Simulation summary

crystal	case	method	remark	energy of the proposed path's top relative to the gas-phase reactant [eV]
decomposition of surface-bound O₃ to surface-bound O₂ and O on Rh(211) with 5.6 coadsorbed Cl atoms per nm²	periodic surface cell of 1.07 square nanometres	optB88-vdW//rev-vdW-DF2	the same calculation in rev-vdW-DF2 missed its lab check on clean surfaces' barriers; no saddle, as the path falls straight to the products; a reactant or product has no intact minimum	-2.57